vitreous Si$_4$O$_5$N$_2$, one Ar atom, guest stationary in the most stable position of one cell, its centre 2.85 Å from the nearest atom of the empty glass, nearest guest–host pair Ar–O at 2.94 Å by r2SCAN+rVV10 (remark: a learned potential made the glass) => Bader charge of Ar 0.00 e, largest displacement of an atom of the glass 0.09 Å, strain energy of the glass 0.03 eV
gaseous RuCpCl, name: chloro(cyclopentadienyl)ruthenium by ωB97M-V//ωB97X-D3(BJ) => Ru 4d share of the orbital emptied by vertical ionization 69 %, Cl 3p share of the orbital emptied by vertical ionization 15 %, Ru 5s share of the orbital emptied by vertical ionization 10 %, root-mean-square radius of the orbital emptied by vertical ionization 1.5 Å
S vacancy with added 2 F near the interface of amorphous SiO2 on monolayer MoS2, distance to interface 1 = 1.5 Å, in 1L-MoS$_2$ by HSE06+D3(BJ) (remark: one site in one model; a metastable level; this method missed its lab check) => transition level above valence band of monolayer MoS2 (+2/+1) 0.27 eV
Al$_3$Ti in I4/mmm, Ni$_{\mathrm{Ti}}$ defect, element-rich limits at μ$_i$ = μ$_i$(pure element) or where a vacancy formation energy reaches zero, other compounds neglected by PBEsol on r2SCAN geometries (remark: not checked against measurements) => solution energy (Ti-rich, Ni from bulk Ni) 1.26 eV, solution energy (Al-rich, Ni from bulk Ni) -0.36 eV
amorphous SiO2, one Ar atom, at one cell's lowest site, centred 3.38 Å from the nearest atom of the undisturbed glass, closest contact Ar to O 3.40 Å, at rest by r2SCAN+rVV10 (remark: a learned potential made the glass) => harmonic wavenumber of the guest with the glass held still (highest mode) 70 cm-1, harmonic wavenumber of the guest with the glass held still (2nd highest mode) 40 cm-1
amorphous HfO$_2$ surface with an OH density of 6.7 nm⁻², reaction O-H* + HfCp2Cl2 → O-Hf(C5H5)2Cl* + HCl (HfCp2Cl2 = dichlorobis(cyclopentadienyl)hafnium) at a full inhibitor layer of (dimethylamino)trimethylsilane (bound by SiMe3(NMe2) + H* → SiC3H9* + C2H7N; 2.5 per nm²), less one molecule per cell,, cell footprint 1.19 nm², gas pressure set to 10 Pa by transition-state theory on optB88-vdW//r2SCAN+rVV10 (remark: not checked against measurements; from a constrained structure, not a true saddle; one patch of a glass that a learned potential made; with estimated vibrations) => Arrhenius activation energy of the reaction from the adsorbed state (250 °C) 1.51 eV, log10 of the rate constant of the reaction from the adsorbed state in s⁻¹ (250 °C) -1.1, log10 of the reaction probability per collision (250 °C) -7.3
the reaction CH3CHCH2* → CH2CHCH2* + H* on Rh(111) precovered with 4.0 CH3C per nm², 1.01 nm² cell by harmonic transition-state theory on RPBE//rev-vdW-DF2 (remark: any barrier to entering the layer is left out) => log10 of the reaction probability per collision from the gas (300 °C, if the layer doesn't block it) -10.3
the reaction C2H5* → CH3CH* + H* on Si-terminated tetragonal MoSi2(112) by r2SCAN+rVV10//rev-vdW-DF2 (remark: the same calculation in rev-vdW-DF2 missed its lab check; the barrier may be too low, as DFT didn't follow the whole path) => activation barrier from the adsorbed reactant 1.51 eV
amorphous indium-gallium oxide (1:1 In:Ga), O atom (neighbours Ga at 1.87 Å (which has 4 O), In at 2.14 Å (5 O), In at 2.14 Å (4 O); 2.34 Å from the defect) at an O vacancy (charge +1; the missing O was bonded to 2 In and 1 Ga; nearest metals Ga at 1.7 Å, In at 1.9 Å, In at 2.7 Å, Ga at 3.1 Å and Ga at 3.3 Å) by LAK on r2SCAN geometries (remark: not checked against measurements; a learned potential made the glass; this form is never the stable one in HSE06) => isotropic ¹⁷O hyperfine coupling -48.4 MHz, principal ¹⁷O hyperfine value (smallest in size) -35.5 MHz, principal ¹⁷O hyperfine value (middle in size) -35.8 MHz, principal ¹⁷O hyperfine value (largest in size) -73.8 MHz
isolated neutral P–Sb diatomic system, state: lowest found, energy reference: free atoms by scalar-relativistic LDA (remark: not checked against measurements) => interaction energy (0.25 Å apart) 8103.7 eV, interaction energy (0.3 Å apart) 5404.0 eV, interaction energy (0.35 Å apart) 3729.0 eV, interaction energy (0.45 Å apart) 1893.5 eV, interaction energy (0.5 Å apart) 1406.0 eV, interaction energy (0.6 Å apart) 830.6 eV
reactant complex of the gas-phase oxidative addition Ru(cymene) + HI → RuH(cymene)I, triplet; cymene: p-cymene by PBE0-D3(BJ)//ωB97X-D3(BJ) (ωB97X-V for some structures) (remark: not checked against measurements) => enthalpy at 298 K relative to the separated reactants -84.6 kJ/mol
wurtzite GaN in P63mc, Si on Ga's site next to interstitial F, charge 0 by DFT-r2SCAN (remark: such values missed their lab check, which had only other elements) => initial-state Ga 2p binding-energy shift from the perfect crystal (mean over 2 atoms 2.5 Å from the defect's centre) 0.03 eV, initial-state Ga 2p binding-energy shift from the perfect crystal (mean over 2 atoms 2.7 Å from the defect's centre) 0.18 eV, initial-state Ga 2p binding-energy shift from the perfect crystal (mean over 2 atoms 3.4 Å from the defect's centre) 0.04 eV, initial-state Ga 2p binding-energy shift from the perfect crystal (one atom 3.5 Å from the defect's centre) -0.01 eV, initial-state Ga 2p binding-energy shift from the perfect crystal (mean over 2 atoms 4.8 Å from the defect's centre) -0.18 eV
molybdenum in place of an tungsten atom in amorphous Ni$_{55}$W$_{45}$, mean value over the sites sampled by PBEsol on r2SCAN geometries (remark: the same calculation in r2SCAN missed its lab check; a learned potential made the glass; only 1 site gave a value; sites were chosen for an easy hop of the host's atom) => activation energy of the vacancy hop relative to W's own (barrier difference less binding) -0.03 eV
isolated slab with 5 metal-atom layers built from bulk ferroelectric Pca21 ZrO$_2$ in the (111) orientation, polar axis along c, clean surfaces by PBEsol on r2SCAN+rVV10 geometries (remark: not checked against measurements; includes the effect of the field from its faces' net charge) => excess energy per surface area (mean of both faces, relative to the crystal) 1.291 J/m², energy relative to the bulk monoclinic (P21/c) phase 421.0 meV per cation
surface reaction ScHBr$_2$(ads) + H(ads) → ScBr$_2$(ads) + H$_2$(ads) on Al/Sc-terminated Al$_3$Sc(111) by rev-vdW-DF2 (remark: this method puts whole depositions too far uphill) => reaction energy (each species adsorbed separately) 0.50 eV
TaSi$_2$ in P6$_2$22, Ru$_{\mathrm{Si}}$ defect by optB86b-vdW on r2SCAN geometries (remark: not checked against measurements) => solution energy (against bulk Ru and bulk Si) 1.42 eV
CH$_3$O* dissociation to CH$_3$* + O* on the RhAl(110) surface exposing both Al and Rh by rev-vdW-DF2 (remark: this method missed its lab check) => activation barrier from the adsorbed reactant 1.32 eV
amorphous-phase Ga$_2$O$_3$, O atom (bonded to 3 Ga at 1.84 to 1.92 Å) (the highest in coupling of 3 such), quenched sample no. 4, free of defects by DFT-r2SCAN (remark: such values missed their lab check; a learned potential made the glass) => quadrupole coupling C_Q of ¹⁷O 6.15 MHz, field-gradient asymmetry η 0.36
unsupported 12-cation-layer Hf$_{0.5}$Zr$_{0.5}$O$_2$ (-101) slab cleaved from the monoclinic P21/c phase, interleaved Hf and Zr atomic planes, adsorbate-free by r2SCAN+rVV10 (remark: not checked against measurements) => mean bond length in cation layer 1 (counted from the surface, mean of both faces) 2.064 Å, mean bond length in cation layer 2 (counted from the surface, mean of both faces) 2.131 Å, mean bond length in cation layer 3 (counted from the surface, mean of both faces) 2.139 Å, mean bond length in cation layer 4 (counted from the surface, mean of both faces) 2.135 Å, mean bond length in cation layer 5 (counted from the surface, mean of both faces) 2.135 Å, mean bond length in cation layer 6 (counted from the surface, mean of both faces) 2.135 Å
MoPt2-type Ni$_2$V, (011) surface orientation, in-plane transport direction orthogonal to [100], no grain boundaries, purely diffuse surface scattering by r2SCAN + a Boltzmann size-effect model (remark: not checked against measurements; its bulk resistivity comes from a calculation that missed its lab check) => thin-film resistivity at 295 K (5 nm thick) 63.3 μΩ cm, thin-film resistivity at 295 K (10 nm thick) 50.2 μΩ cm, thin-film resistivity at 295 K (20 nm thick) 43.5 μΩ cm
bare copper(111), reaction Hf(NMe2)4 → C8H23HfN4* + H* (by C-H scission; Hf(NMe2)4 = tetrakis(dimethylamido)hafnium) at a full inhibitor layer of 3-hexyne (bound by hexyne → C6H9* + ½ H2; 2.7 per nm²), supercell area of 1.48 nm² by optB88-vdW//r2SCAN+rVV10 (remark: not checked against measurements; a product has no bond to the surface, and might desorb; the inhibitors move aside, over an unknown barrier) => reaction energy (from the separated reactants to the adsorbed products) 0.62 eV
gaseous SeH(OEt), name: ethoxohydridoselenium by PBE0-D3(BJ)//ωB97X-D3(BJ) (remark: not checked against measurements) => vertical ionization energy 9.02 eV, adiabatic electron affinity 0.69 eV, anion vertical detachment energy 2.21 eV
ZnTe, F$_{\mathrm{Te}}$ defect by DFT-HSE06 (remark: this method missed its lab check) => highest stable charge 1 e, lowest stable charge -1 e
amorphous oxide with a metal composition of In:Ga:Zn = 2:1:1, In atom (bonded to 6 O; 3.88 Å from the defect) at interstitial H (charge -1; as H on metal; nearest metals In at 1.9 Å, In at 2.0 Å, Ga at 3.2 Å, Ga at 3.3 Å and In at 3.3 Å) by HSE06 on r2SCAN geometries (remark: such values missed their lab check, which had only other elements; a learned potential made the glass; usually not the lowest form at this charge) => quadrupole coupling C_Q of ¹¹⁵In 332 MHz